Q: What does PBEsol give for the fcc Rh(111)/Rh(111) interface with 3.6 × 10¹⁴ N atoms/cm² between the two sides (lower layer first, close-packed directions parallel, aligned electrodes) (remark: the same calculation in r2SCAN missed its lab check; an idealized interface)?
A: The work of separation (at the weakest cut) is 3.62 J/m².

Task: estimate the r2SCAN result for the Σ81 (778)[1-10] symmetric tilt grain boundary in bcc Mo (remark: not checked against measurements).
Answer: work of separation 4.37 J/m²

Task: estimate the r2SCAN result for the Σ9 (221)[1-10] symmetric tilt grain boundary in bcc Ta (remark: not checked against measurements; the work of separation may be too high; may not be converged; may depend on the cell's size).
Answer: work of separation 4.42 J/m²

Task: estimate the r2SCAN result for the Σ21 (4-21)[11-2] symmetric tilt grain boundary in fcc Cu (remark: not checked against measurements).
Answer: work of separation 2.93 J/m²